DFT results

formula & symmetry & case & theory & result & measured \\
\hline
WNiPt & C2/c, No. 15 & - & r2SCAN & theoretical density 17.62 g/cm³; E$_{hull}$ (compound itself excluded from the hull) 15 meV atom⁻¹; energy of cohesion 6.30 eV atom⁻¹; DOS at E$_F$ 0.58 per eV per atom & - \\
Ti$_2$ReNi$_2$Ga & P-3m1, No. 164 & - & r2SCAN & theoretical density 9.69 g/cm³; E$_{hull}$ (compound itself excluded from the hull) 19 meV atom⁻¹; energy of cohesion 5.35 eV atom⁻¹; DOS at E$_F$ 0.39 per eV per atom & - \\
Sn$_3$Br$_4$F$_8$ & P2$_1$/c, No. 14 & - & rev-vdW-DF2 & theoretical density 3.85 g/cm³; E$_{hull}$ (compound itself excluded from the hull) 9 meV atom⁻¹ & - \\
Na$_6$Bi$_2$O & R-3, No. 148 & - & r²SCAN+rVV10 & theoretical density 4.35 g/cm³; E$_{hull}$ (compound itself excluded from the hull) 113 meV atom⁻¹; energy of cohesion 2.30 eV atom⁻¹; DOS at E$_F$ 0.05 per eV per atom & - \\
Hg$_4$P$_2$Se$_3$ & P222$_1$, No. 17 & - & r2SCAN & theoretical density 7.57 g/cm³; E$_{hull}$ (compound itself excluded from the hull) 51 meV atom⁻¹; energy of cohesion 1.93 eV atom⁻¹ & - \\
LaPaAl$_8$C$_8$ & P-1, No. 2 & - & r2SCAN & theoretical density 5.08 g/cm³; E$_{hull}$ (compound itself excluded from the hull) 25 meV atom⁻¹; energy of cohesion 5.84 eV atom⁻¹ & - \\
SrTa$_2$Se$_4$ & Pbcm, No. 57 & - & r²SCAN+rVV10 & theoretical density 7.73 g/cm³; E$_{hull}$ (compound itself excluded from the hull) 32 meV atom⁻¹; energy of cohesion 5.50 eV atom⁻¹ & - \\
NaCa$_3$GeSe$_3$ & P-42m, No. 111 & - & r2SCAN & theoretical density 3.62 g/cm³; E$_{hull}$ (compound itself excluded from the hull) 64 meV atom⁻¹; energy of cohesion 4.08 eV atom⁻¹ & - \\
KSc$_{20}$As$_{16}$Te$_8$ & P-3m1, No. 164 & - & r2SCAN & theoretical density 4.59 g/cm³; E$_{hull}$ (compound itself excluded from the hull) 43 meV atom⁻¹; energy of cohesion 4.71 eV atom⁻¹; DOS at E$_F$ 0.16 per eV per atom & - \\
Ta$_{15}$W$_{48}$Cu & Im-3m, No. 229 & nonmagnetic calculation & r2SCAN & theoretical density 18.54 g/cm³; energy of cohesion 7.96 eV atom⁻¹; DOS at E$_F$ 0.431 per eV per atom & - \\
thallium indium disulfide & R-3m, No. 166 & - & r2SCAN & theoretical density 6.56 g/cm³; E$_{hull}$ (compound itself excluded from the hull) -18 meV atom⁻¹; energy of cohesion 3.30 eV atom⁻¹ & - \\
ordered Rb$_{1.5}$Na$_{0.5}$Mg$_3$SnO$_6$ & C2/m, No. 12 & - & r2SCAN & theoretical density 4.89 g/cm³; E$_{hull}$ (compound itself excluded from the hull) 87 meV atom⁻¹; energy of cohesion 4.55 eV atom⁻¹ & - \\
Rh$_3$AgSn$_2$ & P-3m1, No. 164 & - & r2SCAN & theoretical density 11.12 g/cm³; E$_{hull}$ (compound itself excluded from the hull) 15 meV atom⁻¹; energy of cohesion 4.62 eV atom⁻¹; DOS at E$_F$ 0.51 per eV per atom & - \\
neodymium tantalate & P2$_1$/c, No. 14 & - & r2SCAN & theoretical density 7.82 g/cm³; E$_{hull}$ (compound itself excluded from the hull) 127 meV atom⁻¹ & - \\
CaTi$_6$O$_{12}$ & C2/m, No. 12 & - & r2SCAN & theoretical density 3.80 g/cm³; E$_{hull}$ (compound itself excluded from the hull) 36 meV atom⁻¹; energy of cohesion 6.67 eV atom⁻¹ & - \\
In$_2$SnS$_4$ & Pnma, No. 62 & - & r²SCAN+rVV10 & theoretical density 5.14 g/cm³; E$_{hull}$ (compound itself excluded from the hull) 15 meV atom⁻¹; energy of cohesion 3.69 eV atom⁻¹ & In11Sn5.5S22 (alloy): density 4.98 g/cm³ (single crystal, experimental density) \\
AlZr$_3$Ti$_5$WO$_{20}$ & P-1, No. 2 & - & r2SCAN & theoretical density 5.48 g/cm³; E$_{hull}$ (compound itself excluded from the hull) 22 meV atom⁻¹; energy of cohesion 6.93 eV atom⁻¹ & - \\
CrZr$_{31}$O$_{15}$N$_{33}$ & P1, No. 1 & - & r2SCAN & theoretical density 5.74 g/cm³; E$_{hull}$ (compound itself excluded from the hull) 34 meV atom⁻¹ & - \\
PbZn$_2$Re$_2$TeO$_{14}$ & P-31c, No. 163 & - & r²SCAN+rVV10 & theoretical density 6.36 g/cm³; E$_{hull}$ (compound itself excluded from the hull) 76 meV atom⁻¹; energy of cohesion 4.71 eV atom⁻¹ & - \\
RhIrCu$_2$B$_2$ & Cc, No. 9 & - & r2SCAN & theoretical density 10.68 g/cm³; E$_{hull}$ (compound itself excluded from the hull) 25 meV atom⁻¹; energy of cohesion 5.68 eV atom⁻¹; DOS at E$_F$ 0.20 per eV per atom & - \\
LaY$_2$S$_4$ & Cmcm, No. 63 & - & r2SCAN & theoretical density 4.39 g/cm³; E$_{hull}$ (compound itself excluded from the hull) 9 meV atom⁻¹; energy of cohesion 5.86 eV atom⁻¹; DOS at E$_F$ 0.23 per eV per atom & - \\
α-lithium gallate & - & - & r²SCAN+rVV10 & theoretical density 5.18 g/cm³; E$_{hull}$ (compound itself excluded from the hull) 18 meV atom⁻¹; energy of cohesion 4.82 eV atom⁻¹ & LiGaO2 (phase not stated): density 4187 kg/m³, or 4.187 g/cm³ (single crystal, orthorhombic 2mm) \\
ThSiC$_2$ & P2$_1$/c, No. 14 & - & r2SCAN & theoretical density 7.00 g/cm³; E$_{hull}$ (compound itself excluded from the hull) 335 meV atom⁻¹; energy of cohesion 6.53 eV atom⁻¹ & - \\
TiMoSb & I4/mmm & - & r2SCAN & theoretical density 7.53 g/cm³; E$_{hull}$ (compound itself excluded from the hull) 20 meV atom⁻¹; energy of cohesion 4.64 eV atom⁻¹; DOS at E$_F$ 0.19 per eV per atom & - \\